Simulation summary

According to ωB97M-V//PBE0-D3(BJ), the gas-phase reaction MoH2Cp2 → MoH2Cp + Cp (remark: not checked against measurements; unsure, as CCSD(T) disagrees; a ground state's spin is unsure) has a reaction enthalpy at 298 K of 484.7 kJ/mol.
At the r2SCAN+rVV10 with HSE06 band edges level, La on Hf's site in 1T-HfS2 (space group P-3m1) (with chemical potentials relative to the elements of 0 eV for La and 0 eV for Hf) (remark: not checked against measurements) shows a formation energy with Fermi level at valence band top (charge +2) of 1.36 eV, a formation energy with Fermi level at valence band top (charge +1) of 1.51 eV, a formation energy with Fermi level at valence band top (charge -1) of 1.48 eV and a formation energy with Fermi level in mid gap of 0.55 eV.
According to r2SCAN+rVV10, the reaction Al-N + H2O → Al-OH + H-N of one molecule with one Al-N bond in amorphous-phase Al₃O₃N (at one 1.78 Å bond picked as typical, with the attacked Al bonded to 2 O and 2 N, and the leaving N to 4 Al at angles of 94°, 110° and 116° to the bond, at the transition state) (remark: a learned potential made the glass; other bonds change too; the attacked bond doesn't fully break; a higher saddle may lie on the way) has a Bader charge of the attacked Al of 2.47 e, a Bader charge of the leaving N of -2.02 e, a Bader charge of the molecule's O of -1.51 e and a Bader charge of the transferred H of 0.40 e.
According to DFT (r2SCAN), an O atom (bonded to 4 Zn; 2.76 Å from the defect) at interstitial H (charge -1; as H on metal; nearest metals Zn at 1.7 Å, Zn at 1.8 Å, Ga at 2.5 Å, Zn at 3.1 Å and Ga at 3.3 Å) in amorphous Ga-Zn oxide (Ga:Zn = 1:1) (remark: such values missed their lab check; a learned potential made the glass; usually not the lowest form at this charge) has a quadrupole coupling C_Q of ¹⁷O of 1.12 MHz and a field-gradient asymmetry η of 0.67.
According to r2SCAN+rVV10, a gain peak (mostly the Mo-N stretch of N bonded to Mo and Si) in the infrared difference spectrum (after less before, reacting groups only, field normal to the surface, 20 cm-1 line width) of the step N-MoCl4* + NH3 → N-MoCl3(NH2)* + HCl (earlier: MoCl5 binds at N-H and loses Cl as HCl; one surface proton had also moved) on β-Si3N4(0001) with 6.0 NH2 and 6.0 NH per nm² (1.5 nm² cell) (remark: not checked against measurements; the product may have lower forms) has an infrared intensity gained (per cell, as that of one line of the same height) of 230 km/mol.
According to ωB97M-V/SMD//B3LYP-D4 with no outer waters, aqueous [GeCl3(OH)3]²⁻ (octahedral, singlet) has a HOMO energy of -9.414 eV, a LUMO energy (may be a diffuse state) of 0.436 eV, a continuum solvation energy of -776.9 kJ/mol and a dipole moment (about the center of mass) of 1.33 D.
According to DFT (r2SCAN), an In atom (bonded to 5 O; 2.78 Å from the defect) at an O vacancy (charge +2; the missing O was bonded to 2 In, 1 Ga and 1 Zn; nearest metals Zn at 2.0 Å, In at 2.4 Å, Ga at 2.6 Å, In at 2.8 Å and Zn at 3.2 Å) in amorphous InGaZnO4 (cooled at 3 K/ps) (remark: not checked against measurements; a learned potential made the glass; without the cell's charged background, about 0.2 eV higher per unit of positive charge; with the core hole its sign may differ) has an initial-state In 1s binding-energy shift (relative to its element's mean in the defect-free film) of 0.47 eV and an initial-state In 1s binding-energy shift (relative to the same atom without the defect) of 0.01 eV.
According to PBE0-D3(BJ), the gas-phase reaction AlH2Me → AlHMe + H has a Al-H distance to the leaving ligand in the reactant of 1.589 Å, a total Wiberg-Mayer bond order to the leaving ligand of 0.91, a relaxed force constant of the bond that breaks of 207 N/m, a Bader charge on the leaving ligand in the reactant of -0.75 e and an electronic dissociation energy to unrelaxed fragments of 350 kJ/mol.